Task: estimate the PET-OMat-S (machine-learned potential) result for a Sn-on-Mg substitution in tetragonal NiMgN (P4$_2$/mmc, tetragonal) (1 in 8).
Answer: substitution energy E$_{sub}$ 2.6 eV

Q: What does r2SCAN+SOC give for a Zn-on-Si substitution in tetragonal SnPd$_5$Si (P4/mmm, tetragonal) (1 in 4) (remark: doubtful: it includes the strain energy of another functional's geometry)?
A: The substitution energy E$_{sub}$ is 1.6 eV.

Q: What does r2SCAN+SOC give for a Si-on-vanadium substitution in D022 vanadium trialuminide (I4/mmm, tetragonal) (1 in 9)?
A: The substitution energy E$_{sub}$ is 3.6 eV.

Q: What does DFT-PBEsol give for Ga substituting for In in MgInAlTe4 (I-4) (1 in 5)?
A: The substitution energy E$_{sub}$ is 0.0 eV.

Task: estimate the hybrid DFT (HSE06) result for a Cl-on-S substitution in tetragonal Cu$_2$CaGeS$_4$ (I-42m, tetragonal) (1 in 16) (remark: doubtful: it includes the strain energy of another functional's geometry).
Answer: substitution energy E$_{sub}$ 0.7 eV

Task: estimate the SevenNet-0 (machine-learned potential) result for a C-on-O substitution in cubic Cu$_7$SrO$_{12}$ (Im-3, cubic) (1 in 24).
Answer: substitution energy E$_{sub}$ 1.5 eV

Q: What does hybrid DFT (HSE06) give for an Au-on-Pd substitution in monoclinic Cu$_3$Pd$_2$ (C2/m, monoclinic) (1 in 12)?
A: The substitution energy E$_{sub}$ is 0.3 eV.

Task: estimate the DFT-PBEsol result for Mg substituting for Sc (site 2 of 3) in Sc5PtAu4 (P4/mmm) (1 in 20).
Answer: substitution energy E$_{sub}$ 0.3 eV

Task: estimate the SG4 result for Na substituting for Zr in ZrIr5P (P4/mmm) (1 in 4) (remark: doubtful: it includes the strain energy of another functional's geometry).
Answer: substitution energy E$_{sub}$ 6.2 eV

Task: estimate the hybrid DFT (HSE06) result for a Ga-on-Ge substitution (site 6 of 7) in monoclinic Ge$_7$S$_2$Se$_2$Te$_3$ (Cm, monoclinic) (1 in 28) (remark: doubtful: it includes the strain energy of another functional's geometry).
Answer: substitution energy E$_{sub}$ 0.0 eV

Q: What does MACE-MPA-0 (machine-learned potential) give for a Sn-on-Zn substitution in rhombohedral Al$_2$ZnAu$_4$La (R-3m, rhombohedral) (1 in 4)?
A: The substitution energy E$_{sub}$ is 0.8 eV.

Q: What does PET-OMat-S (machine-learned potential) give for an Au-on-Pd substitution (14-fold site) in trigonal In$_3$Pd$_4$Mg$_2$ (P-3m1, trigonal) (1 in 16)?
A: The substitution energy E$_{sub}$ is 0.4 eV.

Q: What does DFT-PBEsol give for Fe substituting for Mg in MgLa2InN (P4/mmm) (1 in 6)?
A: The substitution energy E$_{sub}$ is 1.1 eV.

Q: What does PET-OMAD-S (machine-learned potential) give for an I-on-Te substitution (site 1 of 4) in trigonal MoTiTe$_4$ (P-3m1, trigonal) (1 in 24) (remark: doubtful: it includes the strain energy of another functional's geometry)?
A: The substitution energy E$_{sub}$ is -0.5 eV.

Task: estimate the DFT (r2SCAN) result for a Sn-on-Sb substitution in triclinic In$_4$As$_3$Sb (P1, triclinic) (1 in 4).
Answer: substitution energy E$_{sub}$ 1.1 eV

Task: estimate the BEEF-vdW result for a Se-on-O substitution (site 3 of 3) in triclinic SnLa$_3$O$_3$ (P-1, triclinic) (1 in 12) (remark: doubtful: it includes the strain energy of another functional's geometry).
Answer: substitution energy E$_{sub}$ 3.3 eV

Q: What does r2SCAN+rVV10 give for a Mg-on-Si substitution in orthorhombic silicon diselenide (1 in 12) (remark: doubtful: it includes the strain energy of another functional's geometry)?
A: The substitution energy E$_{sub}$ is 0.9 eV.

Task: estimate the GAM result for Co substituting for Zn in MgZnSn (Cmc21) (1 in 8) (remark: doubtful: it includes the strain energy of another functional's geometry).
Answer: substitution energy E$_{sub}$ 0.2 eV

Task: estimate the DFT-PBEsol result for a Sb-on-Zn substitution (3-fold site) in monoclinic ZnCdSiO$_4$ (Cm, monoclinic) (1 in 4).
Answer: substitution energy E$_{sub}$ 1.7 eV

Q: What does r2SCAN+SOC give for a Cd-on-Tl substitution in orthorhombic TlLi$_2$ (Cmcm, orthorhombic) (1 in 12)?
A: The substitution energy E$_{sub}$ is 0.3 eV.

Q: What does r2SCAN+SOC give for a Pb-on-Ga substitution in tetragonal GaIn$_3$P$_4$ (P-4m2, tetragonal) (1 in 4)?
A: The substitution energy E$_{sub}$ is 1.8 eV.

Task: estimate the hybrid DFT (HSE06) result for a Mo-on-Ta substitution in cubic GaTa$_6$Sb (Pm-3, cubic) (1 in 24) (remark: doubtful: it includes the strain energy of another functional's geometry).
Answer: substitution energy E$_{sub}$ -0.2 eV

Task: estimate the hybrid DFT (HSE06) result for a Bi-on-Te substitution in a sheet of Te$_2$SeO$_7$ (1 in 8).
Answer: substitution energy E$_{sub}$ 0.8 eV

Q: What does optB88-vdW give for Br substituting for P in chalcopyrite ZnSnP2 (I-42d) (1 in 16) (remark: doubtful: it includes the strain energy of another functional's geometry)?
A: The substitution energy E$_{sub}$ is 0.6 eV.